Computed values

1. reaction NiI* → Ni* + I* on the Ni/Si-terminated NiSi(111) surface: harmonic transition-state theory on rev-vdW-DF2 (remark: this method missed its lab check on barriers) log10 of the forward rate constant in s⁻¹ (200 °C) 7.8, log10 of the forward rate constant in s⁻¹ (300 °C) 8.5, log10 of the forward rate constant in s⁻¹ (400 °C) 9.1, log10 of the backward rate constant in s⁻¹ (300 °C, per site at unit coverages) 9.6
2. α-Al2O3 in R-3c, Ru migration by the interstitial mechanism, path: the lowest for long-range travel along one line, charge +2: HSE06 (remark: not checked against measurements) migration barrier 4.45 eV, migration volume (positive if pressure raises the barrier) 6.2 Å³, slope of the migration barrier with tensile biaxial strain in the (001) plane -128 meV/%, slope of the migration barrier with tensile strain under uniaxial stress along [100] (minimum over orientations) -121 meV/%, slope of the migration barrier with tensile strain under uniaxial stress along [100] (maximum over orientations) -6 meV/%
3. hydroxylated hexagonal La2O3(0001), with 10.0 OH per nm², surface O atom (bonded to H and 2 La, and to Hf of the adsorbate; level with the adsorbate-free surface's top heavy atom) beside the adsorbed product of the step O-H* + O-Hf(NMe2)3* → (O)2Hf(NMe2)2* + HNMe2 (earlier: Hf(NMe2)4 binds at O-H and loses NMe2 as HNMe2), coverage 0.83 per nm²: r²SCAN ΔSCF on r²SCAN+rVV10 geometries (remark: its lab check passed, but had no case like this; one of several forms of this termination; the surface is metastable, as it has a lower form; the product may have lower forms; a little less sure, as it converged slowly) core-level O 1s binding energy (from the vacuum level of the adsorbate-free surface, calibrated to one measured line) 534.87 eV
4. Sc-doped rocksalt AlN with 37.5% of the cation sites substituted, 0 GPa, Al30Sc18N48 quasirandom supercell, single configuration: LDA lattice constant a 4.195 Å
5. GaN (wurtzite), Ca content 8.33% and Hf content 8.33% of cation sites, (0001) film, +2% biaxial strain, one Ga40Ca4Hf4N48 SQS: LDA (remark: not checked against measurements) static permittivity perpendicular to c (at fixed strain) 11.16, static permittivity along c (at fixed strain) 13.18
6. bare Cu2O(111) surface, ligand transfer O* + NbF5 → O-NbF4* + F*, which hands F to a top Cu atom (originally bonded to 1 O), A = 1.24 nm² per surface cell: rev-vdW-DF2//r²SCAN+rVV10 (remark: not checked against measurements; a ligand has nearly transferred in the adsorbed state; a surface atom is also pulled from its site; an electron probably moves on adsorption; its electronic state is in doubt; other bonds change too; the surface has already gained unpaired spins) adsorption energy before reaction (negative if bound) -1.47 eV
7. [Co(C2H8N2)(H2O)4]²⁺ + C2H8N2 = [Co(C2H8N2)2(H2O)2]²⁺ + 2 H2O (aqueous), ligand, in any protonation state: ethylenediamine: PBE0-D3(BJ)/SMD//B3LYP-D4 with no outer waters (remark: the same calculation in ωB97M-V/SMD missed its lab check; the method's mean absolute error on like measurements is 8.8 log units) log10 of the binding constant at 25 °C 10.7
8. gaseous HfCl(OMe), name: chloro(methoxo)hafnium: r²SCAN-D4//ωB97X-D3(BJ) (remark: not checked against measurements) anion vertical detachment energy 0.89 eV
9. rutile GeO2, v_O–v_O, charge state +2: r2SCAN (remark: the vacancy's electrons may be shared out unevenly) Bader charge of Ge (mean over 2 atoms 1.4 Å from the defect's centre) 1.90 e, Bader charge of O (mean over 4 atoms 2.4 Å from the defect's centre) -1.27 e, Bader charge of Ge (mean over 2 atoms 3.3 Å from the defect's centre) 2.50 e, Bader charge of O (mean over 8 atoms 3.6 Å from the defect's centre) -1.27 e, Bader charge of O (mean over 2 atoms 5.1 Å from the defect's centre) -1.31 e
10. clean W(110) single-crystal surface, ordered monolayer of the alcohol C4H10O (R-OH → RO* + ½ H2, R = butyl): BEEF-vdW on rev-vdW-DF2 geometries (remark: this kind of calculation missed its lab check) packing density with the lowest energy per molecule (out of 3.54, 4.04 and 4.72) 4.04 molecules/nm²
11. Mo(110)-(2×1) with 0.5 ML of O in threefold hollow sites, C atom (in C5H7O2; bonded to O and 2 C; one of 2 alike) of reacted acetylacetone (enol) (split into C5H7O2 (on Mo) and H (on Mo)), adsorbate coverage of 0.89 per nm²: RPBE ΔSCF on r²SCAN+rVV10 geometries (remark: not checked against measurements; other products may be lower) core-level C 1s binding-energy shift (relative to C bonded to O and 2 C in gaseous Hacac, 1.25, 1.43 and 1.50 Å from its heavy neighbours, after adding the adsorbate-free surface's work function) -2.45 eV
12. gaseous Rh(Me-amd)2, name: bis(N,N'-dimethylacetamidinato)rhodium: r²SCAN-D4//ωB97X-D3(BJ) (remark: not checked against measurements; a ground state's spin is unsure) adiabatic ionization energy 5.95 eV
13. wurtzite GaN with Sc on 33.3% of the cation sites, with the dopants confined to every second basal plane, stress-free, Ga32Sc16N48 cell: r²SCAN+rVV10 (remark: not checked against measurements) static permittivity perpendicular to c (at fixed strain) 10.94, static permittivity along c (at fixed strain) 12.21
14. amorphous HfO2 on amorphous Al2O3, Al atom (bonded to 4 O at 1.72 to 2.02 Å; 1.8 Å from the defect's centre; 1.6 Å into the amorphous Al2O3 from the interface) at an O vacancy (charge 0; 1.9 Å into the amorphous Al2O3 from the interface) in a stack: PBEsol ΔSCF on HSE06 geometries (remark: atoms' shifts narrowly missed their lab check; one small model of the interface; the frozen core made Al's shifts 12% off in test molecules) core-level Al 2p binding-energy shift (relative to the mean line inside the amorphous Al2O3 without the defect) -1.03 eV, initial-state part of the Al 2p shift (relative to the mean line inside the amorphous Al2O3 without the defect) -0.45 eV, final-state (screening) part of the Al 2p shift (relative to the mean line inside the amorphous Al2O3 without the defect) -0.58 eV
15. bare RuAl(110) surface, surface Ru atom (bonded to 6 Al and 4 Ru, and to Cl of the adsorbate; 0.1 Å above the adsorbate-free surface's top heavy atom; one of 2 alike) beside reacted AlMe2Cl (split into C2H6Al (on Ru) and Cl (on Al and Ru)), adsorbate coverage of 1.00 per nm²: r²SCAN+rVV10 (remark: other products may be lower) shortest bond length Ru-Al 2.52 Å, longest bond length Ru-Al 2.68 Å, shortest bond length Ru-Ru 2.90 Å, longest bond length Ru-Ru 3.04 Å, bond length Ru-Cl (to the adsorbate) 2.51 Å
16. hydroxylated m-ZrO2(-111), bridging OH coverage 4.5 nm⁻², reaction O-H* + MoO2Cl2 → O-MoO2Cl* + HCl at a full inhibitor layer of butanal (bound by butanal + H* → C4H9O*; 3.0 per nm²), less one molecule per cell,, 1.33 nm² periodic slab, gas held at 10 Pa: transition-state theory on optB88-vdW//r²SCAN+rVV10 (remark: not checked against measurements; from a constrained structure, not a true saddle; the products lie above the transition state; with estimated vibrations) Arrhenius activation energy of the reaction from the adsorbed state (400 °C) 0.87 eV, log10 of the rate constant of the reaction from the adsorbed state in s⁻¹ (400 °C) 6.7, log10 of the reaction probability per collision (400 °C) 0.0
17. uncovered (0001) face of ruthenium, surface Ru atom (bonded to 9 Ru, and to S of the adsorbate; 0.1 Å above the adsorbate-free surface's top heavy atom; one of 2 alike) beside intact adsorbed MeSH, adsorbate coverage of 0.99 per nm²: r²SCAN ΔSCF on r²SCAN+rVV10 geometries (remark: its lab check passed, but had no case like this; at best metastable, as a reacted form is lower) core-level Ru 3d5/2 binding energy (from the Fermi level, calibrated to one measured line) 279.75 eV, core-level Ru 3d5/2 binding-energy shift (relative to the substrate's own line) -0.24 eV, initial-state part of the Ru 3d5/2 shift (relative to the substrate's own line) -0.23 eV, final-state (screening) part of the Ru 3d5/2 shift (relative to the substrate's own line) -0.01 eV
18. gas-phase dissociation EtCHO → CH3CH2CO + H, parent molecule: propanal: ωB97M-V//ωB97X-D3(BJ) (remark: not checked against measurements) bond dissociation energy at 0 K 3.77 eV
19. baddeleyite-type HfO2, H_i–N_O, O site surrounded by 3 Hf atoms averaging 2.08 Å away, m_tot(q = +2) = 0 μB, m_tot(q = +1) = 1 μB: HISS (remark: one charge is never the lowest (negative U)) mass-weighted displacement ΔQ between the charge states (+2/+1) 4.72 amu^½ Å, largest displacement of an atom between the charge states (+2/+1) 0.61 Å
20. an isolated pair of neutral Sn and Tl atoms, lowest electronic state found, classical scattering by the repulsive part of the potential, by centre-of-mass energy: scalar-relativistic LDA (remark: not checked against measurements) momentum-transfer cross section (at 100 eV) 5.81 Å², momentum-transfer cross section (at 300 eV) 3.88 Å², momentum-transfer cross section (at 1000 eV) 2.25 Å², momentum-transfer cross section (at 3000 eV) 1.26 Å²
21. L12 PbPd3, cell and coordinates from the r²SCAN meta-GGA: r²SCAN + SOC + Boltzmann transport with a constant relaxation time (remark: the same calculation in r2SCAN missed its lab check on Hall coefficients for a constant mean free path) ordinary weak-field Hall coefficient at 295 K (negative if electron-like) 85.7 ×10⁻¹⁰ m³/C
22. amorphous Ga-Zn oxide (Ga:Zn = 5:1), O atom (bonded to 2 Ga and 1 Zn; 3.22 Å from the defect) at an O vacancy (charge 0; the missing O was bonded to 3 Ga; nearest metals Ga at 1.5 Å, Ga at 1.9 Å, Ga at 2.5 Å, Ga at 3.1 Å and Ga at 3.5 Å): r2SCAN (remark: not checked against measurements; a learned potential made the glass; with the core hole its sign may differ) initial-state O 1s binding-energy shift (relative to its element's mean in the defect-free film) -0.51 eV, initial-state O 1s binding-energy shift (relative to the same atom without the defect) -0.30 eV
23. monoclinic P21/c HfO2 doped with 3.12% Sn on the cation sites, 0 GPa, Hf31SnO64 quasirandom supercell, single configuration: r²SCAN+rVV10 effective coordination number of Sn 6.6, mean bond length of Sn 2.113 Å, effective coordination number of Hf 6.7, mean bond length of Hf 2.126 Å, effective coordination number of O 3.4, mean bond length of O 2.127 Å
24. pair of bare W(110) and, as its reference, amorphous SiO2 with 4.1 OH/nm², initial uptake of tetrakis(dimethylamido)zirconium after the inhibitor bis(dimethylamino)dimethylsilane (100 Pa; a full layer wherever it stays), precursor partial pressure 10 Pa: transition-state theory on r²SCAN+rVV10 (no better than guessing on published processes) (remark: this method missed its lab check on sticking probabilities; first steps on ideal surfaces, not a film's selectivity; one patch of a glass that a learned potential made; the slab has a lower form; this approach missed its lab check on selectivity; uptake on SiO2 may be too high; uptake on W(110) may be too high) log10 of the uptake rate on W(110) over that on SiO2 (150 °C) -11.1, log10 of the uptake rate on W(110) over that on SiO2 (250 °C) -9.4, log10 of the uptake rate on W(110) over that on SiO2 (350 °C) -8.2
25. Al(Me-amd)(C2H5)2(a) → Al(C2H5)2(a) + Me-amd(a) over RhAl(110) with Al/Rh termination, Me-amd: N,N'-dimethylacetamidinate: rev-vdW-DF2 (remark: this method missed its lab check; only an estimate, as no saddle converged) activation barrier from the adsorbed reactant 0.15 eV, energy of the transition state relative to the gas-phase reactant -1.63 eV
26. PdAl in P213: RPBE (remark: not checked against measurements) product ρλ of resistivity and mean free path (constant mean free path) 17.8 ×10⁻¹⁶ Ω m²
27. one F atom replacing one O atom in amorphous In-Ga-Zn oxide (In:Ga:Zn atomic ratio 2:3:1), O site with initial bond lengths O–Ga = 1.88 and 2.02 Å, O–Zn = 2.12 Å, O–In = 2.22 Å: HSE06 (remark: a learned potential made the glass; not checked against measurements; one site in one model) reaction energy of filling the O vacancy (negative if favourable) (from ½F2, charge 0 when empty and +1 when filled, Fermi level at the conduction band minimum) -4.60 eV, reaction energy of filling the O vacancy (negative if favourable) (from ½F2, charge +2 when empty and +1 when filled, Fermi level at the conduction band minimum) -4.14 eV
28. Cu3Au-type Ir3Nb: r²SCAN + Boltzmann transport with electron-phonon scattering (remark: this method missed its lab check) phonon-limited resistivity at 295 K 7.68 μΩ cm, electron mean free path at 295 K, as ρλ over the phonon-limited resistivity 16.5 nm
29. Re(0001) with 5.7 Cl/nm² on the terrace, etch step *ReCl4 + *Cl → ReCl5(g) (the Re is an adatom, and takes Cl from the terrace), A = 1.05 nm² per surface cell: r²SCAN+rVV10 (remark: not checked against measurements; a structure isn't fully relaxed) reaction energy (to the adsorbed products, before desorption) 0.29 eV, reaction energy (to the adsorbed product in its lowest form found) -0.01 eV
30. gaseous HN(CH3)2: PBE0-D3(BJ) shortest C-H distance 1.090 Å, longest C-H distance 1.10 Å, C-N distance 1.45 Å, N-H distance 1.01 Å
31. reactant complex of the gas-phase reaction Ru(cyclo[CHCHCHCHN])(EtCp) + Si(OH)4 → Ru(OSi(OH)3)(EtCp) + cyclo[CHCHCHCHNH], singlet; second reactant: a molecular model of a silanol, in a model with no Si-H; surface modeled: silica: ωB97M-V//ωB97X-D3(BJ) (remark: not checked against measurements) enthalpy at 298 K relative to the separated reactants -48.2 kJ/mol
32. 4H-SiC, F_C–B_Si, minimum-energy configuration at every charge state: r2SCAN (remark: not checked against measurements) lowest principal value of the elastic dipole (positive if it expands the crystal) (charge 0) -18.3 eV, middle principal value of the elastic dipole (positive if it expands the crystal) (charge 0) 6.0 eV, highest principal value of the elastic dipole (positive if it expands the crystal) (charge 0) 7.7 eV